| Compound | Space group | Method | Result |
|---|---|---|---|
| Ba7Cu3 | P6_3mc, #186 | DFT-r2SCAN | mean atoms-in-molecules (AIM) charge on Ba 0.69 e; mean atoms-in-molecules (AIM) charge on Cu -1.58 e |
| Ba3In9Bi2 | Immm, #71 | DFT-r2SCAN | mean atoms-in-molecules (AIM) charge on Ba 1.23 e; mean atoms-in-molecules (AIM) charge on In -0.28 e; mean atoms-in-molecules (AIM) charge on Bi -0.57 e |
| scottyite (BaCu2Si2O7) | - | r2SCAN+U | mean atoms-in-molecules (AIM) charge on Ba 1.69 e; mean atoms-in-molecules (AIM) charge on Cu 1.21 e; mean atoms-in-molecules (AIM) charge on Si 3.31 e; mean atoms-in-molecules (AIM) charge on O -1.53 e |
| MnSbSe4 | P2/m, #10 | r2SCAN+rVV10 | mean atoms-in-molecules (AIM) charge on Mn 1.15 e; mean atoms-in-molecules (AIM) charge on Sb 1.14 e; mean atoms-in-molecules (AIM) charge on Se -0.57 e |
| Sc8GeAs5 | I-4 | DFT-r2SCAN | mean atoms-in-molecules (AIM) charge on Sc 1.47 e; mean atoms-in-molecules (AIM) charge on Ge -2.10 e; mean atoms-in-molecules (AIM) charge on As -1.94 e |
| C14H12ClN5 | P-1, #2 | r2SCAN+rVV10 | mean atoms-in-molecules (AIM) charge on C 0.31 e; mean atoms-in-molecules (AIM) charge on H 0.20 e; mean atoms-in-molecules (AIM) charge on N -1.30 e; mean atoms-in-molecules (AIM) charge on Cl -0.26 e |
| ordered Zr0.25Ti0.75As0.5P0.5 | P3m1, #156 | DFT-r2SCAN | mean atoms-in-molecules (AIM) charge on Zr 1.65 e; mean atoms-in-molecules (AIM) charge on Ti 1.49 e; mean atoms-in-molecules (AIM) charge on As -1.34 e; mean atoms-in-molecules (AIM) charge on P -1.72 e |
| Mo3Mn3N | Fd-3m, #227 | DFT-r2SCAN | mean atoms-in-molecules (AIM) charge on Mo 0.49 e; mean atoms-in-molecules (AIM) charge on Mn 0.04 e; mean atoms-in-molecules (AIM) charge on N -1.57 e |